When Os diffusion by exchange with a vacancy in hafnium(III) nitride (Fm-3m, No. 225) (substitutional on the N site, paired with a N vacancy, chemical potentials limited by the elemental phases or spontaneous vacancy formation, competing compounds neglected) is calculated with optB86b-vdW on r2SCAN geometries (remark: the same calculation in r2SCAN missed its lab check; diffusion in real samples may be far faster), the activation energy of diffusion with equilibrium vacancies, Hf-rich is 3.17 eV and the activation energy of diffusion with equilibrium vacancies, N-rich is 4.83 eV.
We ran r2SCAN on Sb migration by the vacancy mechanism in W (Im-3m) (on W's site, paired with a vacancy of W) (remark: this method missed its lab check on differences between solutes) and found that its Ea for diffusion, equilibrium cv is 5.09 eV and its diffusion activation energy at constant vacancy concentration is 1.48 eV.
When Na migration by the vacancy mechanism in ZrC (Fm-3m) (on Zr's site, paired with a vacancy of Zr, rich limits set by the pure elements or spontaneous vacancies, ignoring other compounds) is calculated with optB86b-vdW on r2SCAN geometries (remark: the same calculation in r2SCAN missed its lab check; diffusion in real samples may be far faster), the activation energy of diffusion with equilibrium vacancies, Zr-rich is 10.28 eV and the activation energy of diffusion with equilibrium vacancies, C-rich is 9.09 eV.
We ran PBEsol on r2SCAN geometries on Zr diffusion by exchange with a vacancy in trimolybdenum silicide (Pm-3n, No. 223) (substitutional on the Mo site, paired with a Mo vacancy, chemical potentials limited by the elemental phases or spontaneous vacancy formation, competing compounds neglected) (remark: the same calculation in r2SCAN missed its lab check; diffusion in real samples may be far faster) and found that its activation energy of diffusion with equilibrium vacancies, Mo-rich is 5.36 eV and its activation energy of diffusion with equilibrium vacancies, Si-rich is 4.87 eV.
We ran r2SCAN on K diffusion by exchange with a vacancy in divanadium nitride (P-31m, No. 162) (substitutional on the V site, paired with a V vacancy, chemical potentials limited by the elemental phases or spontaneous vacancy formation, competing compounds neglected) (remark: this method missed its lab check; diffusion in real samples may be far faster) and found that its activation energy of diffusion with equilibrium vacancies, V-rich is 4.44 eV and its activation energy of diffusion with equilibrium vacancies, N-rich is 2.80 eV.
We ran r2SCAN on Pd diffusion by exchange with a vacancy in columbium carbide (Fm-3m, No. 225) (substitutional on the Nb site, paired with a Nb vacancy, chemical potentials limited by the elemental phases or spontaneous vacancy formation, competing compounds neglected) (remark: this method missed its lab check; diffusion in real samples may be far faster) and found that its activation energy of diffusion with equilibrium vacancies, Nb-rich is 7.02 eV and its activation energy of diffusion with equilibrium vacancies, C-rich is 6.96 eV.
When Cu diffusion by exchange with a vacancy in ruthenium monosilicide (Pm-3m, No. 221) (substitutional on the Si site, paired with a Si vacancy, chemical potentials limited by the elemental phases or spontaneous vacancy formation, competing compounds neglected) is calculated with RPBE on r2SCAN geometries (remark: the same calculation in r2SCAN missed its lab check; may not be converged with the cell's size; diffusion in real samples may be far faster), the activation energy of diffusion with equilibrium vacancies, Ru-rich is 2.21 eV and the activation energy of diffusion with equilibrium vacancies, Si-rich is 2.68 eV.
We ran r2SCAN on Ga diffusion by exchange with a vacancy in niobium(III) nitride (P-6m2, No. 187) (substitutional on the Nb site, paired with a Nb vacancy, chemical potentials limited by the elemental phases or spontaneous vacancy formation, competing compounds neglected) (remark: this method missed its lab check; diffusion in real samples may be far faster) and found that its activation energy of diffusion with equilibrium vacancies, Nb-rich is 5.78 eV and its activation energy of diffusion with equilibrium vacancies, N-rich is 3.12 eV.
When Na diffusion by exchange with a vacancy in iridium(IV) oxide (P4_2/mnm, No. 136) (substitutional on the Ir site, paired with an Ir vacancy, chemical potentials limited by the elemental phases or spontaneous vacancy formation, competing compounds neglected) is calculated with PBEsol on r2SCAN geometries (remark: the same calculation in r2SCAN missed its lab check; a structure wasn't relaxed in its final electronic state; a saddle isn't fully relaxed; diffusion in real samples may be far faster), the activation energy of diffusion with equilibrium vacancies, Ir-rich is 6.89 eV and the activation energy of diffusion with equilibrium vacancies, O-rich is 4.24 eV.
When Sb diffusion by exchange with a vacancy in titanium(IV) carbide (Fm-3m, No. 225) (substitutional on the Ti site, paired with a Ti vacancy, chemical potentials limited by the elemental phases or spontaneous vacancy formation, competing compounds neglected) is calculated with PBEsol on r2SCAN geometries (remark: the same calculation in r2SCAN missed its lab check; a lower path may be missing; diffusion in real samples may be far faster), the activation energy of diffusion with equilibrium vacancies, Ti-rich is 8.18 eV and the activation energy of diffusion with equilibrium vacancies, C-rich is 7.51 eV.
When Sn migration by the vacancy mechanism in AuAl2 (Fm-3m) (on Al's site, paired with a vacancy of Al, rich limits set by the pure elements or spontaneous vacancies, ignoring other compounds) is calculated with RPBE on r2SCAN geometries (remark: the same calculation in r2SCAN missed its lab check; diffusion in real samples may be far faster), the activation energy of diffusion with equilibrium vacancies, Au-rich is 1.39 eV and the activation energy of diffusion with equilibrium vacancies, Al-rich is 2.01 eV.
We ran RPBE on r2SCAN geometries on Os migration by the vacancy mechanism in TiN (Fm-3m) (on N's site, paired with a vacancy of N, rich limits set by the pure elements or spontaneous vacancies, ignoring other compounds) (remark: the same calculation in r2SCAN missed its lab check; diffusion in real samples may be far faster) and found that its activation energy of diffusion with equilibrium vacancies, Ti-rich is 2.02 eV and its activation energy of diffusion with equilibrium vacancies, N-rich is 3.79 eV.
When vanadium diffusion by exchange with a vacancy in tantalum disilicide (P6_222, No. 180) (substitutional on the Ta site, paired with a Ta vacancy, chemical potentials limited by the elemental phases or spontaneous vacancy formation, competing compounds neglected) is calculated with PBEsol on r2SCAN geometries (remark: the same calculation in r2SCAN missed its lab check; an upper bound; diffusion in real samples may be far faster), the activation energy of diffusion with equilibrium vacancies, Ta-rich is 8.80 eV and the activation energy of diffusion with equilibrium vacancies, Si-rich is 7.06 eV.
When Al diffusion by exchange with a vacancy in tantalum(III) nitride (P-62m, No. 189) (substitutional on the Ta site, paired with a Ta vacancy, chemical potentials limited by the elemental phases or spontaneous vacancy formation, competing compounds neglected) is calculated with PBEsol on r2SCAN geometries (remark: the same calculation in r2SCAN missed its lab check; may not be converged with the cell's size; diffusion in real samples may be far faster), the activation energy of diffusion with equilibrium vacancies, Ta-rich is 7.13 eV and the activation energy of diffusion with equilibrium vacancies, N-rich is 4.45 eV.